PdTa2S3Se3 (space group Cm), neutral vacancy on the tantalum sublattice (V_{Ta}) (next to 4 S and 3 Se), 27-atom cell
functional: r2SCAN+D3(BJ)
mean radial shift ⟨Δr⟩ of the defect's first neighbours (negative if inward): -0.102 Å
largest atomic shift in the host crystal: 1.528 Å

WMoN2 (space group P3m1), neutral molybdenum on the tungsten site (Mo_{W}) (site 1 of 2), under -2% of biaxial strain in the (0001) plane, 32-atom cell
functional: GGA-PBE
mean radial shift ⟨Δr⟩ of the defect's first neighbours (negative if inward): 0.011 Å
largest atomic shift in the host crystal: 0.013 Å

TaNbCN (space group P3m1), neutral vacancy on the carbon sublattice (V_{C}) (next to 6 Ta), 32-atom cell
functional: GGA-PBEsol
mean radial shift ⟨Δr⟩ of the defect's first neighbours (negative if inward): 0.021 Å
largest atomic shift in the host crystal: 0.082 Å

Pt4SSe3Te4 (space group P3m1), neutral selenium on the platinum site (Se_{Pt}) (site 1 of 4), 36-atom cell
functional: PBE+D3(BJ)
mean radial shift ⟨Δr⟩ of the defect's first neighbours (negative if inward): 0.162 Å
largest atomic shift in the host crystal: 0.195 Å

GaAl5N6 (space group P3m1), neutral vacancy on the gallium sublattice (V_{Ga}), 48-atom cell
functional: GGA-PBEsol
mean radial shift ⟨Δr⟩ of the defect's first neighbours (negative if inward): 0.183 Å
largest atomic shift in the host crystal: 0.192 Å

KNa2AuO2 (space group Pnnm), neutral vacancy on the oxygen sublattice (V_{O}), 24-atom cell
functional: GGA-PBE
mean radial shift ⟨Δr⟩ of the defect's first neighbours (negative if inward): -0.045 Å
largest atomic shift in the host crystal: 0.360 Å

SiGe (space group Amm2), neutral silicon on the germanium site (Si_{Ge}) (next to 1 Ge and 3 Si), under -1.2% of biaxial strain in the (100) plane ({110} on the underlying cubic axes), 32-atom cell
functional: GGA-PBE
mean radial shift ⟨Δr⟩ of the defect's first neighbours (negative if inward): -0.042 Å
largest atomic shift in the host crystal: 0.044 Å

In2Al3Sb5 (space group P1), neutral vacancy on the antimony sublattice (V_{Sb}) (site 5 of 5), 30-atom cell
functional: GGA-PBE
mean radial shift ⟨Δr⟩ of the defect's first neighbours (negative if inward): -0.292 Å
largest atomic shift in the host crystal: 1.512 Å

Pt3Ag (space group Cmmm), neutral Ag vacancy, under +0.5% of biaxial strain in the (110) plane, 32-atom cell
functional: GGA-PBEsol
mean radial shift ⟨Δr⟩ of the defect's first neighbours (negative if inward): -0.071 Å
largest atomic shift in the host crystal: 0.073 Å

MgAg2Al (space group Fm-3m), neutral silver on the magnesium site (Ag_{Mg}), 32-atom cell
functional: GGA-PBE
mean radial shift ⟨Δr⟩ of the defect's first neighbours (negative if inward): 0.025 Å
largest atomic shift in the host crystal: 0.025 Å

Ga5BAs6 (space group Pmm2), neutral Ga vacancy (site 2 of 3), 24-atom cell
functional: GGA-PBEsol
mean radial shift ⟨Δr⟩ of the defect's first neighbours (negative if inward): -0.264 Å
largest atomic shift in the host crystal: 0.333 Å

Si2GeSn (space group Cm), neutral silicon on the tin site (Si_{Sn}) (site 2 of 3), 36-atom cell
functional: GGA-PBE
mean radial shift ⟨Δr⟩ of the defect's first neighbours (negative if inward): -0.176 Å
largest atomic shift in the host crystal: 0.184 Å

WMo3S6Se2 (space group P-6m2), neutral tungsten on the molybdenum site (W_{Mo}) (site 1 of 2), 36-atom cell
functional: PBE+D3(BJ)
mean radial shift ⟨Δr⟩ of the defect's first neighbours (negative if inward): 0.000 Å
largest atomic shift in the host crystal: 0.005 Å

Bi2O2Se (space group I4/mmm), neutral vacancy on the oxygen sublattice (V_{O}), 25-atom cell
functional: GGA-PBEsol
mean radial shift ⟨Δr⟩ of the defect's first neighbours (negative if inward): -0.032 Å
largest atomic shift in the host crystal: 0.035 Å

Na3ClI2 (space group P-3m1), neutral Cl vacancy, 24-atom cell
functional: GGA-PBE
mean radial shift ⟨Δr⟩ of the defect's first neighbours (negative if inward): 0.049 Å
largest atomic shift in the host crystal: 0.056 Å

Li5VP2O9 (space group I4/mcm), neutral Li-on-P antisite, 34-atom cell
functional: GGA-PBE
mean radial shift ⟨Δr⟩ of the defect's first neighbours (negative if inward): 0.119 Å
largest atomic shift in the host crystal: 0.629 Å